Crystal; Symmetry; System; Functional; Distance between the W-W neighbours that the load stretches most (at 12.5% tensile strain) [Å]; Distance between the W-W neighbours that the load stretches most (at 15% tensile strain) [Å]; Distance between the W-W neighbours that the load stretches most (at 17.5% tensile strain) [Å]; Distance between the W-W neighbours that the load stretches most (at 20% tensile strain) [Å]; Distance between the W-W neighbours that the load stretches most (at 22.5% tensile strain) [Å]; Distance between the W-W neighbours that the load stretches most (at 25% tensile strain) [Å]
W; Im-3m; under a constant hydrostatic pressure of 8 GPa, in tension along [111], other stresses relaxed, stress and strain counted from the hydrostatic state; r2SCAN; 3.061; 3.129; 3.197; 3.266; 3.334; 3.402